DFT results

| Compound | Space group | Method | Remark | Energy released upon reaction with solid Mg [eV/atom] |
|---|---|---|---|---|
| Th<sub>2</sub>CBr | No. 194 | DFT-r2SCAN | the crystal is unstable | 0.17 |